The reaction Ge-O + H2O → Ge-OH + H-O of one molecule with one Ge-O bond in GeO2 with an amorphous structure (at one 1.75 Å bond picked as typical, with the attacked Ge bonded to 4 O, and the leaving O to 2 Ge at an angle of 132° to the bond, in the product) was studied in r2SCAN+rVV10 (remark: a learned potential made the glass; the attacked bond doesn't fully break), where its Ge···O separation of the attacked centre and the leaving atom equals 2.16 Å, its interatomic distance from the attacked Ge center to the O of the reacting molecule equals 1.79 Å, its distance d(O–H) between the molecule's O and the H being transferred equals 2.13 Å and its distance d(O–H) between the leaving and transferred atoms equals 1.00 Å.